Crystal	Space group	System	expt.	Theory	Computed band gap [eV]
CoNiSi4	P4/mmm	-	-	PBEsol	0.00
theta-Al2O3 (100)	-	11.6 Å slab	bulk Al2O3 (θ, C2/m): band gap = 7.4 eV	PBEsol	4.15
In2GaAlP4	Pm	-	Al0.25Ga0.25In0.5P (alloy, F-43m): band gap = 2.25 eV (disordered alloy, at direct-indirect crossover composition)	LDA	0.90
α-cristobalite SiO2	P43212	(100) surface, 5.0 Å film	bulk SiO2 (phase not stated): band gap = 9.0 eV (indirect)	HSE06@PBE	7.66